formula  system  theory  remark  Ru 3d5/2 core-level shift with respect to the substrate line [eV]
pristine RuAl (110) facet  surface Ru atom (bonded to 6 Al and 4 Ru, and to I of the adsorbate; 0.1 Å above the adsorbate-free surface's top heavy atom; one of 6 alike) beside intact adsorbed HfI4, surface concentration Γ = 1.00 nm⁻²  RPBE ΔSCF on r2SCAN+rVV10 geometries  its lab check passed, but had no case like this; partly dissociated, with a bond stretched by over 18%  -0.11